| Formula | Functional | Valence band lineup (TiO2 measured from TiCoSb) [eV] | Conduction band lineup (TiO2 measured from TiCoSb) [eV] |
|---|---|---|---|
| F-43m TiCoSb(110) with a P42/mnm TiO2(110) overlayer | r2SCAN+rVV10 with HSE06 band edges | -2.52 | -0.54 |